{"compound": "O8Si3Zr", "space_group": "Fmm2", "system": "+1.5% equibiaxial strain in (100)", "method": "rigid-ion Morse (force field)", "energy relative to the unstrained cell [meV/atom]": 3.835, "mean in-plane stress, positive in tension [GPa]": 1.966}
{"compound": "Al5Mg2", "space_group": "I4/mmm", "method": "DFT-PBE", "volume [Å³ per atom]": 18.2}